compound & symmetry & theory & remark & formation energy per atom [eV/atom] \\
\hline
WReS3Se & #8 & MACE-MPA-0 (machine-learned potential) & doubtful: it includes the strain energy of another functional's geometry & -0.5 \\